First-principles data

Within r2SCAN+U+rVV10, triclinic V2Te2O7F2 [P-1] (remark: without scattering by spins) is found to have a κ_ph,a (300 K, r2SCAN+U BTE) of 2.47 W/mK, a b-axis lattice thermal conductivity κ_l at T = 300 K from Boltzmann transport theory at the r²SCAN+U level of 1.17 W/mK, a κ_L along c at 300 K (r2SCAN+U, phonon BTE) of 2.53 W/mK, a r2SCAN+U BTE mean phonon thermal conductivity at 300 K neglecting phonon-isotope scattering of 2.03 W/mK and a lattice thermal conductivity κ_l along the highest-conductivity direction at 300 K, calculated using r²SCAN+U with a dispersion correction of 2.6 W/mK.
Within r2SCAN+U, GaMoO4 [I41md] (remark: without scattering by spins) is found to have a κ_ph,a (300 K, r2SCAN+U BTE) of 12.10 W/mK, a b-axis lattice thermal conductivity κ_l at T = 300 K from Boltzmann transport theory at the r²SCAN+U level of 12.10 W/mK, a κ_L along c at 300 K (r2SCAN+U, phonon BTE) of 12.30 W/mK, a phonon thermal conductivity κ_ph in the direction where it is highest, from the Boltzmann equation with r2SCAN+U at 300 K of 12.30 W/mK and a r2SCAN+U BTE mean phonon thermal conductivity at 300 K neglecting phonon-isotope scattering of 12.33 W/mK.
double perovskite CoCa2TeO6 was studied in r2SCAN+U (remark: without scattering by spins), where its κ_ph,a (300 K, r2SCAN+U BTE) equals 4.95 W/mK, its b-axis lattice thermal conductivity κ_l at T = 300 K from Boltzmann transport theory at the r²SCAN+U level equals 4.81 W/mK, its κ_L along c at 300 K (r2SCAN+U, phonon BTE) equals 5.13 W/mK, its phonon thermal conductivity κ_ph in the direction where it is highest, from the Boltzmann equation with r2SCAN+U at 300 K equals 5.64 W/mK and its r2SCAN+U BTE mean phonon thermal conductivity at 300 K neglecting phonon-isotope scattering equals 5.13 W/mK.
monoclinic FeSbO4 (iron antimonate) [P21/c] was studied in r2SCAN+U (remark: without scattering by spins), where its κ_ph,a (300 K, r2SCAN+U BTE) equals 23.06 W/mK, its b-axis lattice thermal conductivity κ_l at T = 300 K from Boltzmann transport theory at the r²SCAN+U level equals 17.56 W/mK, its κ_L along c at 300 K (r2SCAN+U, phonon BTE) equals 22.12 W/mK, its phonon thermal conductivity κ_ph in the direction where it is highest, from the Boltzmann equation with r2SCAN+U at 300 K equals 23.97 W/mK and its r2SCAN+U BTE mean phonon thermal conductivity at 300 K neglecting phonon-isotope scattering equals 19.92 W/mK.
Within r2SCAN+U, Sr3Cu2O5 [Immm] (remark: without scattering by spins) is found to have a κ_ph,a (300 K, r2SCAN+U BTE) of 6.19 W/mK, a b-axis lattice thermal conductivity κ_l at T = 300 K from Boltzmann transport theory at the r²SCAN+U level of 9.35 W/mK, a κ_L along c at 300 K (r2SCAN+U, phonon BTE) of 6.66 W/mK, a phonon thermal conductivity κ_ph in the direction where it is highest, from the Boltzmann equation with r2SCAN+U at 300 K of 9.35 W/mK and a r2SCAN+U BTE mean phonon thermal conductivity at 300 K neglecting phonon-isotope scattering of 7.43 W/mK.
KPb2MgZnV3O12 [Ibca] was studied in r2SCAN+U, where its κ_ph,a (300 K, r2SCAN+U BTE) equals 1.02 W/mK, its b-axis lattice thermal conductivity κ_l at T = 300 K from Boltzmann transport theory at the r²SCAN+U level equals 0.97 W/mK, its κ_L along c at 300 K (r2SCAN+U, phonon BTE) equals 0.91 W/mK, its phonon thermal conductivity κ_ph in the direction where it is highest, from the Boltzmann equation with r2SCAN+U at 300 K equals 1.02 W/mK, its r2SCAN+U BTE phonon MFP at 50% thermal conductivity accumulation at 300 K equals 1.2 nm and its r2SCAN+U BTE mean phonon thermal conductivity at 300 K neglecting phonon-isotope scattering equals 0.97 W/mK.
Within r2SCAN+U+rVV10, MnV5Cl12 [P-3m1] (remark: without scattering by spins) is found to have a κ_ph,a (300 K, r2SCAN+U BTE) of 5.05 W/mK, a b-axis lattice thermal conductivity κ_l at T = 300 K from Boltzmann transport theory at the r²SCAN+U level of 5.05 W/mK, a κ_L along c at 300 K (r2SCAN+U, phonon BTE) of 3.92 W/mK, a r2SCAN+U BTE mean phonon thermal conductivity at 300 K neglecting phonon-isotope scattering of 4.78 W/mK and a phonon thermal conductivity κ_ph in the direction where it is highest, from the Boltzmann equation with r2SCAN+U at 300 K of 5.05 W/mK.
VF4 [P21/c] was studied in r2SCAN+U+rVV10 (remark: without scattering by spins), where its κ_ph,a (300 K, r2SCAN+U BTE) equals 1.64 W/mK, its b-axis lattice thermal conductivity κ_l at T = 300 K from Boltzmann transport theory at the r²SCAN+U level equals 2.73 W/mK, its κ_L along c at 300 K (r2SCAN+U, phonon BTE) equals 4.02 W/mK, its r2SCAN+U BTE mean phonon thermal conductivity at 300 K neglecting phonon-isotope scattering equals 2.62 W/mK and its lattice thermal conductivity κ_l along the highest-conductivity direction at 300 K, calculated using r²SCAN+U with a dispersion correction equals 4.0 W/mK.
Within r2SCAN+U, triclinic Mn2Li2OF6 [P-1] (remark: without scattering by spins) is found to have a κ_ph,a (300 K, r2SCAN+U BTE) of 2.07 W/mK, a b-axis lattice thermal conductivity κ_l at T = 300 K from Boltzmann transport theory at the r²SCAN+U level of 2.36 W/mK, a κ_L along c at 300 K (r2SCAN+U, phonon BTE) of 2.04 W/mK, a phonon thermal conductivity κ_ph in the direction where it is highest, from the Boltzmann equation with r2SCAN+U at 300 K of 2.61 W/mK and a r2SCAN+U BTE mean phonon thermal conductivity at 300 K neglecting phonon-isotope scattering of 2.30 W/mK.
Within r2SCAN+U, orthorhombic Ni5O8 [Imm2] (remark: without scattering by spins) is found to have a κ_ph,a (300 K, r2SCAN+U BTE) of 14.50 W/mK, a b-axis lattice thermal conductivity κ_l at T = 300 K from Boltzmann transport theory at the r²SCAN+U level of 8.57 W/mK, a κ_L along c at 300 K (r2SCAN+U, phonon BTE) of 9.00 W/mK, a phonon thermal conductivity κ_ph in the direction where it is highest, from the Boltzmann equation with r2SCAN+U at 300 K of 14.50 W/mK and a r2SCAN+U BTE mean phonon thermal conductivity at 300 K neglecting phonon-isotope scattering of 10.83 W/mK.
monoclinic V2TiCr2O10 [Pc] was studied in r2SCAN+U (remark: without scattering by spins), where its κ_ph,a (300 K, r2SCAN+U BTE) equals 7.61 W/mK, its b-axis lattice thermal conductivity κ_l at T = 300 K from Boltzmann transport theory at the r²SCAN+U level equals 7.56 W/mK, its κ_L along c at 300 K (r2SCAN+U, phonon BTE) equals 8.69 W/mK, its phonon thermal conductivity κ_ph in the direction where it is highest, from the Boltzmann equation with r2SCAN+U at 300 K equals 8.73 W/mK and its r2SCAN+U BTE mean phonon thermal conductivity at 300 K neglecting phonon-isotope scattering equals 7.97 W/mK.
Within r2SCAN+U, HfV3O8 [Pc] (remark: without scattering by spins) is found to have a κ_ph,a (300 K, r2SCAN+U BTE) of 2.76 W/mK, a b-axis lattice thermal conductivity κ_l at T = 300 K from Boltzmann transport theory at the r²SCAN+U level of 2.48 W/mK, a κ_L along c at 300 K (r2SCAN+U, phonon BTE) of 2.94 W/mK, a phonon thermal conductivity κ_ph in the direction where it is highest, from the Boltzmann equation with r2SCAN+U at 300 K of 3.11 W/mK and a r2SCAN+U BTE mean phonon thermal conductivity at 300 K neglecting phonon-isotope scattering of 2.71 W/mK.
orthorhombic KCuO2 (potassium cuprate(III)) [Immm] was studied in r2SCAN+U, where its κ_ph,a (300 K, r2SCAN+U BTE) equals 2.10 W/mK, its b-axis lattice thermal conductivity κ_l at T = 300 K from Boltzmann transport theory at the r²SCAN+U level equals 3.21 W/mK, its κ_L along c at 300 K (r2SCAN+U, phonon BTE) equals 12.48 W/mK, its phonon thermal conductivity κ_ph in the direction where it is highest, from the Boltzmann equation with r2SCAN+U at 300 K equals 12.48 W/mK, its r2SCAN+U BTE phonon MFP at 50% thermal conductivity accumulation at 300 K equals 7.5 nm and its r2SCAN+U BTE mean phonon thermal conductivity at 300 K neglecting phonon-isotope scattering equals 6.00 W/mK.
monoclinic VPtO4 [C2/m] was studied in r2SCAN+U, where its κ_ph,a (300 K, r2SCAN+U BTE) equals 10.53 W/mK, its b-axis lattice thermal conductivity κ_l at T = 300 K from Boltzmann transport theory at the r²SCAN+U level equals 13.74 W/mK, its κ_L along c at 300 K (r2SCAN+U, phonon BTE) equals 25.29 W/mK, its phonon thermal conductivity κ_ph in the direction where it is highest, from the Boltzmann equation with r2SCAN+U at 300 K equals 26.20 W/mK, its r2SCAN+U BTE phonon MFP at 50% thermal conductivity accumulation at 300 K equals 85.9 nm and its r2SCAN+U BTE mean phonon thermal conductivity at 300 K neglecting phonon-isotope scattering equals 16.76 W/mK.
Within r2SCAN+U, perovskite TiYO3 [Pnma] (remark: without scattering by spins) is found to have a κ_ph,a (300 K, r2SCAN+U BTE) of 6.32 W/mK, a b-axis lattice thermal conductivity κ_l at T = 300 K from Boltzmann transport theory at the r²SCAN+U level of 5.83 W/mK, a κ_L along c at 300 K (r2SCAN+U, phonon BTE) of 5.94 W/mK, a phonon thermal conductivity κ_ph in the direction where it is highest, from the Boltzmann equation with r2SCAN+U at 300 K of 6.32 W/mK and a r2SCAN+U BTE mean phonon thermal conductivity at 300 K neglecting phonon-isotope scattering of 6.05 W/mK.
monoclinic Mo2Ca3O7 [Cc] was studied in r2SCAN+U (remark: without scattering by spins), where its κ_ph,a (300 K, r2SCAN+U BTE) equals 4.29 W/mK, its b-axis lattice thermal conductivity κ_l at T = 300 K from Boltzmann transport theory at the r²SCAN+U level equals 5.03 W/mK, its κ_L along c at 300 K (r2SCAN+U, phonon BTE) equals 5.58 W/mK, its phonon thermal conductivity κ_ph in the direction where it is highest, from the Boltzmann equation with r2SCAN+U at 300 K equals 5.58 W/mK and its r2SCAN+U BTE mean phonon thermal conductivity at 300 K neglecting phonon-isotope scattering equals 5.00 W/mK.